Simulation summary

According to ωB97X-D3(BJ), the transition state of the gas-phase ligand exchange NiCl2 + SiH3N(CH3)2 → Ni(N(CH3)2)Cl + SiH3Cl (triplet path) has a r(Ni–Cl) for the bond being broken of 2.39 angstrom, a Ni–Cl Mayer BO (bond being broken) of 0.41, a r(Si–N) for the bond being broken of 2.41 angstrom, a Si–N Mayer BO (bond being broken) of 0.28, a forming Ni–N bond length of 1.84 angstrom and a Mayer's bond order for the nascent nickel-nitrogen bond of 0.83.
At the ωB97X-D3(BJ) level, the transition state of the gas-phase silylation NiCl2 + SiH2Cl2 → Ni(SiHCl2)Cl + HCl (triplet path) shows a r(Ni–Cl) for the bond being broken of 2.35 angstrom, a Ni–Cl Mayer BO (bond being broken) of 0.55, a r(H–Si) for the bond being broken of 2.03 angstrom, a H–Si Mayer BO (bond being broken) of 0.24, a forming Ni–Si bond length of 2.34 angstrom and a Mayer's bond order for the nascent nickel-silicon bond of 0.65.
According to ωB97X-D3(BJ), the product-side complex on the gas-phase ligand-exchange pathway from NiCl$_{2}$ + SiH$_{2}$I$_{2}$ to NiClI + SiH$_{2}$ClI (triplet state) has a Ni-Cl bond length (bond that breaks during the reaction) of 4.42 angstrom, a MBO of the Ni–Cl bond that breaks in the reaction of 0.00, a Si-I bond length (bond that breaks during the reaction) of 5.90 angstrom, a MBO of the Si–I bond that breaks in the reaction of 0.00, a Ni-I internuclear distance for the bond formed in going from reactants to products of 2.42 angstrom and a Mayer bond order (MBO) of the Ni–I bond created during the reaction of 1.14.
According to ωB97X-D3(BJ), the product-side complex on the gas-phase ligand-exchange pathway from NiCl$_{2}$ + AlH(CH$_{3}$)$_{2}$ to NiHCl + Al(CH$_{3}$)$_{2}$Cl (triplet state) has a Ni-Cl bond length (bond that breaks during the reaction) of 2.27 angstrom, a MBO of the Ni–Cl bond that breaks in the reaction of 0.58, an Al-H bond length (bond that breaks during the reaction) of 4.32 angstrom, a MBO of the Al–H bond that breaks in the reaction of 0.00, a Ni-H internuclear distance for the bond formed in going from reactants to products of 1.52 angstrom and a Mayer bond order (MBO) of the Ni–H bond created during the reaction of 0.98.